1. single Bi atom on a freestanding h-BN monolayer with a tetravacancy made by removing one boron atom and its three nearest neighbours, where it lands, in a periodic sheet of 68 atoms: r2SCAN+rVV10 energy of the highest occupied state referenced to the atom-side vacuum level -4.69 eV, lowest unoccupied level relative to vacuum on the atom side -3.31 eV
2. gas-phase ion-pair formation e⁻ + (CH2SiH2)3 → C3H11Si3⁺ (SMILES [CH]1[SiH2]C[SiH2]C[SiH2]1) (rearranged) + H⁻ + e⁻, parent molecule: 1,3,5-trisilacyclohexane: B2GP-PLYP-D3(BJ)//ωB97X-D3(BJ) (remark: not checked against measurements) thermochemical threshold at 0 K 9.47 eV
3. polar o-ZrO2 with 3.12% of the cations replaced by Sr and 1.56% of the O sites left vacant as compensation, (001) film at +2% biaxial strain, one quasi-random Zr31SrO63 cell, uniform polarization reversal with oxygen crossing the cation planes, through Pbcm: LDA (remark: the same calculation in r2SCAN+rVV10 missed its lab check; real films switch at far lower fields) intrinsic E_c from the steepest slope of the path (forward) 14.4 MV/cm, intrinsic coercive field for backward switching, from the steepest slope of the energy path 14.3 MV/cm
4. gaseous TeHF⁻, doublet, anion of: fluorohydridotellurium: ωB97X-D3(BJ) harmonic vibrational wavenumber (mode 1 of 3, in increasing order) 264 cm⁻¹, harmonic vibrational wavenumber (mode 2 of 3, in increasing order) 485 cm⁻¹, harmonic vibrational wavenumber (mode 3 of 3, in increasing order) 2159 cm⁻¹